thermal ALD of Cu on Cu(111) from CpCu(P(CH₃)₃), then H₂O, doses: 10 Pa for 2 s then 100 Pa for 10 s, with 5 s purges by a mean-field microkinetic model on optB88-vdW//rev-vdW-DF2 (worse than guessing on published processes) (remark: this model missed its lab check; the precursor already loosens a ligand as it lands; the model has no sink for the precursor's carbon, so any that stays limits growth; saturation is unsure, as dense layers rebuild the surface; self-limited growth, with solid C favoured) -> net growth per cycle of copper at a deposition temperature of 400 °C 1.2 atoms/nm²